## 4H-tin disulfide (space group P6$_{3}$mc, no. 186)
r²SCAN+D3(BJ) results
remark: doubtful: it includes the strain energy of another functional's geometry
energy difference ΔE with respect to the octahedral 1T phase: -0.060 meV/atom

## hafnium diselenide (space group P6$_{3}$/mmc, no. 194)
rev-vdW-DF2 results
energy difference ΔE with respect to the octahedral 1T phase: 188.0 meV/atom

## platinum diselenide (space group P6$_{3}$/mmc, no. 194)
MACE-MPA-0 (machine-learned potential) results
remark: doubtful: it includes the strain energy of another functional's geometry
energy difference ΔE with respect to the octahedral 1T phase: 358.5 meV/atom

## 2H-chromium diselenide
MACE-MPA-0 (machine-learned potential) results
remark: doubtful: it includes the strain energy of another functional's geometry
energy difference ΔE with respect to the octahedral 1T phase: 42.17 meV/atom

## zirconium ditelluride (space group P6$_{3}$/mmc, no. 194)
rVV10 results
energy difference ΔE with respect to the octahedral 1T phase: 115.5 meV/atom